Ho4NiGa12 [Im-3m]
functional: r2SCAN, for the best-conducting or the mean polarisation
energy ħω_pl of the lowest plasma resonance (highest-conductivity or mean polarisation): 14.60 eV

Pa₂Co₆B [Fm-3m]
functional: r2SCAN, for the best-conducting or the mean polarisation
remark: above a zero of ε1 at 0.41 eV that is too damped to count
energy ħω_pl of the lowest plasma resonance (highest-conductivity or mean polarisation): 14.62 eV

Ca₆Bi₃O [Cmc2₁]
functional: r2SCAN+rVV10, for the best-conducting or the mean polarisation
remark: above a zero of ε1 at 0.84 eV that is too damped to count
energy ħω_pl of the lowest plasma resonance (highest-conductivity or mean polarisation): 11.30 eV

FeGa₂Al₆ [P-62m]
functional: r2SCAN, for the best-conducting or the mean polarisation
remark: above a zero of ε1 at 1.26 eV that is too damped to count
energy ħω_pl of the lowest plasma resonance (highest-conductivity or mean polarisation): 16.36 eV

YB₂C₂ [P4/mbm]
functional: r2SCAN, for the best-conducting or the mean polarisation
energy ħω_pl of the lowest plasma resonance (highest-conductivity or mean polarisation): 1.66 eV

TiWTc₂ [Fm-3m]
functional: r2SCAN, for the best-conducting or the mean polarisation
remark: above a zero of ε1 at 0.87 eV that is too damped to count
energy ħω_pl of the lowest plasma resonance (highest-conductivity or mean polarisation): 10.88 eV

Sc₂AsSe [I4₁/amd]
functional: r2SCAN, for the best-conducting or the mean polarisation
energy ħω_pl of the lowest plasma resonance (highest-conductivity or mean polarisation): 1.39 eV

CsNd₃Se₄ [P6₃/mmc]
functional: r2SCAN+rVV10, for the best-conducting or the mean polarisation
energy ħω_pl of the lowest plasma resonance (highest-conductivity or mean polarisation): 1.77 eV

ScRhP [Pnma]
functional: r2SCAN+rVV10, for the best-conducting or the mean polarisation
remark: above a zero of ε1 at 0.79 eV that is too damped to count
energy ħω_pl of the lowest plasma resonance (highest-conductivity or mean polarisation): 19.77 eV

Heusler ScNi₂Al, wavelength: 633, thickness: 10
functional: PBEsol, for the best-conducting or the mean polarisation
remark: above a zero of ε1 at 1.79 eV that is too damped to count
energy ħω_pl of the lowest plasma resonance (highest-conductivity or mean polarisation): 15.03 eV

Ni2MnAl [Fm-3m]
functional: r2SCAN, for the best-conducting or the mean polarisation
remark: above a zero of ε1 at 1.72 eV that is too damped to count
energy ħω_pl of the lowest plasma resonance (highest-conductivity or mean polarisation): 16.19 eV

CaZnBi2 [I4/mmm]
functional: r2SCAN, for the best-conducting or the mean polarisation
remark: above a zero of ε1 at 1.55 eV that is too damped to count
energy ħω_pl of the lowest plasma resonance (highest-conductivity or mean polarisation): 13.52 eV

AcNiZn₂ [Pnma]
functional: r2SCAN, for the best-conducting or the mean polarisation
energy ħω_pl of the lowest plasma resonance (highest-conductivity or mean polarisation): 12.37 eV

NiSi2 [Fm-3m], wavelength: 555, thickness: 10
functional: PBEsol, for the best-conducting or the mean polarisation
remark: above a zero of ε1 at 1.42 eV that is too damped to count
energy ħω_pl of the lowest plasma resonance (highest-conductivity or mean polarisation): 19.29 eV

TbAu2Si2 [I4/mmm]
functional: r2SCAN, for the best-conducting or the mean polarisation
remark: above a zero of ε1 at 1.70 eV that is too damped to count
energy ħω_pl of the lowest plasma resonance (highest-conductivity or mean polarisation): 15.40 eV

Bi₅Cu₄S₁₀ [C2/m], wavelength: 555, thickness: 200
functional: PBEsol, for the best-conducting or the mean polarisation
remark: above a zero of ε1 at 0.69 eV that is too damped to count
energy ħω_pl of the lowest plasma resonance (highest-conductivity or mean polarisation): 18.11 eV

Mg2Ir6B [Fm-3m]
functional: r2SCAN, for the best-conducting or the mean polarisation
remark: above a zero of ε1 at 7.62 eV that is too damped to count
energy ħω_pl of the lowest plasma resonance (highest-conductivity or mean polarisation): 17.11 eV

Mo2N [I41/amd]
functional: r2SCAN, for the best-conducting or the mean polarisation
remark: above a zero of ε1 at 1.40 eV that is too damped to count
energy ħω_pl of the lowest plasma resonance (highest-conductivity or mean polarisation): 13.52 eV

TiPtZn₂ [Fm-3m]
functional: r2SCAN, for the best-conducting or the mean polarisation
remark: above a zero of ε1 at 0.71 eV that is too damped to count
energy ħω_pl of the lowest plasma resonance (highest-conductivity or mean polarisation): 12.71 eV

Tm6Ni2Sn [Immm]
functional: r2SCAN, for the best-conducting or the mean polarisation
remark: above a zero of ε1 at 0.63 eV that is too damped to count
energy ħω_pl of the lowest plasma resonance (highest-conductivity or mean polarisation): 13.73 eV

La₁₀C₄I₁₅ [P-1]
functional: r2SCAN+rVV10, for the best-conducting or the mean polarisation
remark: above a zero of ε1 at 0.30 eV that is too damped to count
energy ħω_pl of the lowest plasma resonance (highest-conductivity or mean polarisation): 14.20 eV

YNiB₄ [I4/mmm]
functional: r2SCAN, for the best-conducting or the mean polarisation
remark: above a zero of ε1 at 0.57 eV that is too damped to count
energy ħω_pl of the lowest plasma resonance (highest-conductivity or mean polarisation): 19.44 eV

Li3IrIn4 [I4/mmm]
functional: r2SCAN+rVV10, for the best-conducting or the mean polarisation
remark: above a zero of ε1 at 1.96 eV that is too damped to count
energy ħω_pl of the lowest plasma resonance (highest-conductivity or mean polarisation): 11.96 eV

Sc4GeSe3 [I4/mmm]
functional: r2SCAN, for the best-conducting or the mean polarisation
remark: above a zero of ε1 at 1.33 eV that is too damped to count
energy ħω_pl of the lowest plasma resonance (highest-conductivity or mean polarisation): 18.03 eV

Mn₂Pd₆Cu [P4₂/mnm]
functional: r2SCAN+rVV10, for the best-conducting or the mean polarisation
energy ħω_pl of the lowest plasma resonance (highest-conductivity or mean polarisation): 8.07 eV

V2Mn3Al [Cmmm]
functional: r2SCAN, for the best-conducting or the mean polarisation
remark: above a zero of ε1 at 0.96 eV that is too damped to count
energy ħω_pl of the lowest plasma resonance (highest-conductivity or mean polarisation): 16.17 eV

MnNiSi [Pnma]
functional: r2SCAN, for the best-conducting or the mean polarisation
remark: above a zero of ε1 at 0.51 eV that is too damped to count
energy ħω_pl of the lowest plasma resonance (highest-conductivity or mean polarisation): 19.83 eV

SmNiSi₃ [Cmmm]
functional: r2SCAN, for the best-conducting or the mean polarisation
remark: above a zero of ε1 at 1.14 eV that is too damped to count
energy ħω_pl of the lowest plasma resonance (highest-conductivity or mean polarisation): 17.05 eV

La₃ZnCl₃ [I4₁32]
functional: r2SCAN, for the best-conducting or the mean polarisation
remark: above a zero of ε1 at 0.78 eV that is too damped to count
energy ħω_pl of the lowest plasma resonance (highest-conductivity or mean polarisation): 10.72 eV

Hf₂AlC MAX phase [P6₃/mmc]
functional: r2SCAN, for the best-conducting or the mean polarisation
remark: above a zero of ε1 at 1.93 eV that is too damped to count
energy ħω_pl of the lowest plasma resonance (highest-conductivity or mean polarisation): 17.66 eV

InHf₃N₂ [P6₃/mmc]
functional: r2SCAN, for the best-conducting or the mean polarisation
remark: above a zero of ε1 at 0.59 eV that is too damped to count
energy ħω_pl of the lowest plasma resonance (highest-conductivity or mean polarisation): 15.11 eV

Mg₄Pt₂GaGe [P4/mmm]
functional: r2SCAN, for the best-conducting or the mean polarisation
energy ħω_pl of the lowest plasma resonance (highest-conductivity or mean polarisation): 15.70 eV